* ZrN (zirconium nitride) (Fm-3m, #225), biaxial tension, ε_xx = ε_yy, σ_zz = 0, z ⊥ (110): r2SCAN meta-GGA (remark: not checked against measurements; approximate; only a few wavevectors were tested) ideal strength (true stress, limited by phonon instability) 36.2 GPa, in-plane equibiaxial strain ΔL/L_0 at which the lattice first becomes unstable 9.8 %
* TiSi2 (titanium disilicide) (P6222, #180), C40-type structure, fully relaxed shear deformation in the (0001)[-12-10] system: r2SCAN meta-GGA (remark: not checked against measurements; approximate; only a few wavevectors were tested) Cauchy stress at the first lattice instability (elastic type) 17.4 GPa, engineering shear strain at the onset of instability 26.6 %
* Co (cobalt) (P63/mmc, #194), biaxial tension, ε_xx = ε_yy, σ_zz = 0, z ⊥ (10-10): DFT (PBEsol) (remark: not checked against measurements; approximate; only a few wavevectors were tested) ideal strength (true stress, limited by phonon instability) 21.1 GPa, in-plane equibiaxial strain ΔL/L_0 at which the lattice first becomes unstable 6.8 %
* CdTe (cadmium telluride) (F-43m, #216), compressive loading in the [100] direction, uniaxial stress state: r2SCAN meta-GGA (remark: not checked against measurements; approximate; only a few wavevectors were tested) ideal strength (true stress, limited by phonon instability) 3.13 GPa, engineering compression strain at which the crystal first becomes unstable 28.4 %